Computed values

Li3Tl (Fm-3m, no. 225) was studied in SOGGA, where its DOS within ~0.2 eV of EF equals 0.379 states/eV per atom and its average band velocity magnitude at EF equals 8.690 10⁵ m/s. Within r²SCAN, Ti2TaGeSi5 (C2, no. 5) is found to have an electron-phonon mass enhancement parameter λ of 0.261 and an electronic mean free path ℓ at 300 K of 14.56 nm. K2GeSnBi2 (P3m1) was studied in HISS, where its lowest optical-branch frequency at the BZ center (negative for an imaginary mode) equals 26.27 cm^-1. ScGaAl2N4 (P2/m, no. 10) was studied in MACE-MPA-0+D3(BJ) (machine-learned potential), where its formation energy per atom equals -1.2 eV/atom. Within HSE06, Pd2Sn2SeS5 (Cm) (remark: doubtful: it includes the strain energy of another functional's geometry) is found to have an energy of mixing ΔE_mix (reference states: PdSnSe3 and PdSnS3, both in space group C2/m) of -2.330 meV/atom. Within PET-MAD-S 1.6 (machine-learned potential), CsRbAl2S4 (C2, no. 5) is found to have a bulk modulus K of 17 GPa. Within HSE06, LT-zirconium(IV) molybdate (under uniaxial strain of +1% in the [010] direction) is found to have a calculated band gap Eg of 4.7 eV. Within SevenNet-0 (machine-learned potential), Ge4SSe2Te (P2/m, no. 10) is found to have a lowest optical-branch frequency at the BZ center (negative for an imaginary mode) of -136.7 cm^-1. Within r²SCAN, Zr5Co (P4/mmm) (+3% shear strain between [100] and [001]) is found to have a nearest-neighbor distance averaged over all atoms of 2.925 Å, a shortest bond length from Zr to its first coordination sphere of 2.704 Å and a longest center-to-vertex distance in the Zr coordination polyhedron of 3.244 Å. Within optB88-vdW, Al2Ga2PAs3 (Pmm2, no. 25) is found to have a formation energy per atom of -0.5 eV/atom. Within MACE-MPA-0 (machine-learned potential), Sr2N2Cl (C2/c, no. 15) is found to have a bulk modulus K of 44 GPa. Zr4GaSiC2 (P-6m2) was studied in AM05, where its formation energy per atom equals -0.8 eV/atom. Mg3Cd2ZnSe6 (P3m1, no. 156) was studied in PBEsol, where its bulk modulus K equals 51 GPa. Within HSE06, InGa3P3As (Amm2) is found to have a lattice parameter a of 3.976 Å, a b lattice parameter of 7.963 Å, a unit-cell parameter c of 11.27 Å, a calculated density of 4.577 g/cm3, a nearest-neighbor distance averaged over all atoms of 2.397 Å and a shortest bond length from As to its first coordination sphere of 2.469 Å. BaLaCu2Ge2 (P4mm, no. 99) was studied in r²SCAN, where its DOS within ~0.2 eV of EF equals 0.419 states/eV per atom, its directionally averaged bare plasma frequency equals 2.740 eV, its ab-plane unscreened plasma frequency equals 3.309 eV, its intraband plasma energy for polarisation parallel to the c axis equals 0.789 eV, its ρ0λ averaged over transport directions equals 29.29 10⁻¹⁶ Ω m² and its (ρλ)_ab equals 20.16 10⁻¹⁶ Ω m². Within PBEsol, Sr6SiGeO2 (Imm2, no. 44) (at 2 GPa) is found to have a mean atomic volume of 24 Å^3/atom. Within r²SCAN, NbCoGa2 (P4/mmm, no. 123) is found to have a mean atomic volume of 14 Å^3/atom. RbK2Cu3As2 (R-3m) was studied in r²SCAN+D4, where its formation energy per atom equals -0.4 eV/atom. Within PBEsol, Cs2K2ZnP2 (R-3m) (-0.75% biaxial strain in the (11-20) plane) is found to have a mean atomic volume of 37 Å^3/atom. Within PBEsol, BaRhO6I (P312, no. 149) is found to have a bulk modulus K of 99 GPa. Ag2HgGeTe2S2 (C2, no. 5) was studied in GW (G₀W₀@r²SCAN), where its calculated band gap Eg equals 0.6 eV. Within LDA, MnAg3S4 (I-42m) is found to have a magnetization M of 0.2 μB/atom. Na2PtI6 (R-3, no. 148) was studied in HSEsol, where its calculated minimum vertical band gap equals 2.014 eV. BaCaZnCd (F-43m, no. 216) was studied in optB88-vdW, where its formation energy per atom equals -0.3 eV/atom.